Computed values

In4Ga4SeS3Te4, sheet by DFT-PBE -> mean distance to the nearest neighbour 2.625 Å, height between the outermost atoms 5.253 Å, lattice constant a 8.089 Å, mean distance from Se to its 3 nearest neighbours 2.682 Å, mean distance from S to its 3 nearest neighbours 2.574 Å